Simulation summary

Cu2GaBTe4 (space group I-4), -0.5% uniaxial strain along [100]; rev-vdW-DF2; volume 25 Å³ per atom
hafnium tungsten oxide (HfWO5) (space group Amm2); HSE06 hybrid DFT; volume 14 Å³ per atom
Ag2HgSnSe2Te2 (space group Fmm2); r2SCAN meta-GGA; volume 31 Å³ per atom
Ge2Bi2TeSe5 (space group Cm); r2SCAN+D3(BJ); volume 29 Å³ per atom
Zn2Cd4Te5Se (space group Cm); Stillinger-Weber (force field); volume 31 Å³ per atom
potassium silver carbide (KAgC2) (space group P4/mmm), (110) plane strained biaxially by -0.75%; HSE06 hybrid DFT; volume 24 Å³ per atom
ScB3N4 (space group Pm); DFT-LDA; volume 8 Å³ per atom
Cd2HgS2Te (space group Imm2), +3% biaxial strain in the (010) plane; Stillinger-Weber (force field); volume 29 Å³ per atom